monoclinic ZrO2 (P21/c), Cl on O's site next to a vacancy of O, charge 0, spin 1/2, on the O site with 3 Zr at a mean 2.09 Å and the O site with 3 Zr at a mean 2.09 Å, about C1 symmetry, nucleus: Zr with 5 O at 2.11 to 2.34 Å and 1 Cl at 2.42 Å, with the most spin
functional: DD-PBE0 on HSE06 geometries
remark: not checked against measurements
CQ(⁹¹Zr): -39.7 MHz